Calculated properties

When Pd₅Cu₂ [C2/m] is calculated with DFT-PBE, the shortest distance from Pd to its first shell of neighbours is 2.648 Å and the longest distance from Pd to its first shell of neighbours is 2.868 Å.
We ran DFT (r2SCAN) on Ti2V2Si3Pd [Pm] and found that its shortest distance from Pd to its first shell of neighbours is 2.354 Å and its longest distance from Pd to its first shell of neighbours is 2.991 Å.
We ran DFT-PBEsol on PtPd₂NiSi₄ [Pm] and found that its shortest distance from Pd to its first shell of neighbours is 2.404 Å and its longest distance from Pd to its first shell of neighbours is 2.844 Å.
We ran DFT-PBEsol on Cu4PdNiSn2 [Pmm2] (-3% biaxial strain in the (001) plane) (remark: doubtful) and found that its shortest distance from Pd to its first shell of neighbours is 2.624 Å.
When PdAu₃ [C2/m] is calculated with DFT-PBE, the shortest distance from Pd to its first shell of neighbours is 2.859 Å and the longest distance from Pd to its first shell of neighbours is 2.966 Å.
When Cu2PdSn [P21/m] is calculated with DFT (r2SCAN), the shortest distance from Pd to its first shell of neighbours is 2.708 Å and the longest distance from Pd to its first shell of neighbours is 2.882 Å.
When Pd₃IrPt₂Ge₃ [Pm] is calculated with DFT (r2SCAN), the shortest distance from Pd to its first shell of neighbours is 2.437 Å and the longest distance from Pd to its first shell of neighbours is 3.157 Å.
When PtPdTe₄ [C2/m] is calculated with DFT-PBEsol, the shortest distance from Pd to its first shell of neighbours is 2.694 Å and the longest distance from Pd to its first shell of neighbours is 2.707 Å.
When PdNiSi₂ [P2₁/m] is calculated with DFT-PBEsol, the shortest distance from Pd to its first shell of neighbours is 2.429 Å and the longest distance from Pd to its first shell of neighbours is 2.833 Å.